Simulation summary

We ran rev-vdW-DF2 on the reaction SiH3CH3* → CH3* + SiH3* on Si-terminated tetragonal MoSi2(112) precovered with 9.7 CO per nm² (1.24 nm² cell) (remark: this method missed its lab check on clean surfaces' barriers; the surface itself rearranges; the layer rearranges into a lower form than its reference; an adsorbed state may be short-lived; the layer has a lower arrangement that the search missed; the barrier may be too high, as the path starts above the reactants' lowest state; counts from the reactant's rearranged layer; the top may be too high, as its layer is in a higher form than the reactant's; may include a further rebuilding of the surface; only an estimate, as no saddle converged) and found that its reaction barrier measured from the adsorbed reactant is 2.66 eV. When the C-O pair (interstitial C and interstitial O) in Mo (Im-3m) (108-site supercell) is calculated with DFT-r2SCAN (remark: not checked against measurements; the interaction reaches far, so further shells and periodic images may matter), the E<sub>b</sub> of the most stable configuration found (E<sub>b</sub> > 0 for attraction) is 0.466 eV. We ran ωB97M-V/C-PCM//B3LYP-D4 on the aqueous oxidation of the Si-H bond of SiF3-H by peracetic acid with HF (3 further explicit waters, etchant at 1 mol/L, its parts already together, an alternative to the lowest path found, multistep oxidation) (remark: this method missed its lab check; probably too high, as this functional overestimates saddles with a long O-O bond) and found that its largest free energy barrier at 25 °C measured from the reactants or any preceding minimum is 88.1 kJ/mol. When Ta(NtBu)(NEt2)3 adsorbed on fluorinated rutile TiO2(110), with 5.2 terminal F and 5.2 bridging F per nm² (undissociated, 0.65 molecules/nm²) is calculated with r²SCAN+rVV10 (remark: the gap nearly closes, so it's sensitive to the cell and method; the surface is metastable, as it has a lower form), the Bader net charge on the adsorbed molecule or its fragments is 1.01 e, the shift in the local vacuum level above the surface upon adsorption is -2.03 eV and the unsigned net spin moment of the adsorbate by Hirshfeld population analysis is 0.96 μB. When an extra W atom in phosphosilicate glass with one P to eight Si (charge 0, mean over cells) is calculated with DD-PBE0 on r²SCAN geometries (remark: not checked against measurements; the glass is a bond-switching model; a lower path may be missing; an electronic state is unsure), the effective migration barrier over 10 Å, measured from the lowest site is 4.75 eV. When near-interfacial O_i defect in an a-HfO<sub>2</sub>/a-In<sub>2</sub>O<sub>3</sub> stack (2.9 Å into amorphous In<sub>2</sub>O<sub>3</sub> from interface 2, bonded to 1 Hf + 2 In at charge +1 and to 4 In at charge -2) is calculated with HISS (remark: one site in one model; the defect moves or rebonds away from this site; a charge may be bound only by the small cell; the same calculation in HSE06 missed its lab check), the (+1/0) charge transition level above the a-In<sub>2</sub>O<sub>3</sub> VBM is 1.50 eV. When O diffusion along the Σ9 (221)[1-10] symmetric tilt grain boundary in fcc Cu is calculated with DFT-r2SCAN (remark: this method missed its lab check), the [1-10] diffusion activation energy, migration plus any defect formation is 0.13 eV, the [11-4] diffusion activation energy, migration plus any defect formation is 0.99 eV, the change in diffusion activation energy from bulk to boundary (direction of lowest activation energy) is -0.46 eV and the Q<sub>gb</sub>,min − Q<sub>bulk</sub> + E<sub>seg</sub> is -1.37 eV. We ran DFT-r2SCAN on an In atom (with a share of the trapped electrons; neighbours O at 2.18, 2.23, 2.24, 2.29 and 2.47 Å; nearest metal In at 2.87 Å; 3.51 Å from the defect) at interstitial H (charge -1; as a hydroxyl; nearest metals Ga at 2.4 Å, In at 2.5 Å, In at 2.7 Å, In at 2.7 Å and In at 2.8 Å) in amorphous indium gallium oxide with an atomic In:Ga ratio of 2:1 (remark: a learned potential made the glass; metals trap two of the electrons, and in HSE06 such forms are almost never as stable as charge +1) and found that its increase in s-electron count within the atomic sphere relative to the same atom without the defect is 0.11. We ran transition-state theory on HSE06-D3(BJ)//r²SCAN+rVV10 on the reaction H2O(g) → OH* + H* (dissociative adsorption) at the two atoms of one dimer (bare As and bare As) on clean InAs(001) with the β2(2×4) reconstruction (first-layer dimer, supercell area 2.96 nm²) (remark: r2SCAN+rVV10 missed its lab check on barriers; a higher saddle may lie on the way) and found that its log10 of the rate in s⁻¹ per unoccupied site for gas-phase reactant at 1 Torr crossing the barrier at 400 °C is -11.9, its log10 of the rate in s⁻¹ per unoccupied site for gas-phase reactant at 1 Torr crossing the barrier at 550 °C is -9.1 and its log10 of the rate in s⁻¹ per unoccupied site for gas-phase reactant at 1 Torr crossing the barrier at 700 °C is -7.1. When an O atom (bonded to 2 In and 1 Ga; 3.27 Å from the defect) at an O vacancy (charge 0; the missing O was bonded to 2 In, 1 Ga and 1 Zn; nearest metals Zn at 1.5 Å, Ga at 1.7 Å, In at 2.2 Å, In at 2.7 Å and In at 3.2 Å) in amorphous indium gallium zinc oxide with an atomic ratio of In:Ga:Zn = 3:2:1 is calculated with DFT-r2SCAN (remark: not checked against measurements; a learned potential made the glass; with the core hole its sign may differ), the initial-state O 1s core-level binding energy shift relative to the O average in the defect-free film is -0.10 eV and the O 1s BE shift (initial state only, same atom, defective minus pristine) is -0.02 eV. We ran PBEsol on r²SCAN geometries on Na at the Al position (Na<sub>Al</sub>) in tantalum aluminum carbide Ta<sub>2</sub>AlC (P6<sub>3</sub>/mmc) (remark: not checked against measurements) and found that its heat of solution of sodium (references: bulk Na and bulk Al) is 2.84 eV. When an O atom (bonded to 2 Ga and 1 Zn; 2.87 Å from the defect) at interstitial H (charge -1; as a hydroxyl; nearest metals Zn at 2.5 Å, Ga at 2.5 Å, Zn at 2.6 Å, Zn at 2.7 Å and Zn at 3.0 Å) in amorphous gallium zinc oxide with an atomic Ga:Zn ratio of 1:2 is calculated with DFT-r2SCAN (remark: not checked against measurements; a learned potential made the glass; metals trap two of the electrons, and in HSE06 such forms are almost never as stable as charge +1; includes a lasting rearrangement of the glass; without the cell's charged background, about 0.2 eV higher per unit of positive charge; with the core hole its sign may differ), the initial-state O 1s core-level binding energy shift relative to the O average in the defect-free film is 0.10 eV and the O 1s BE shift (initial state only, same atom, defective minus pristine) is -0.26 eV.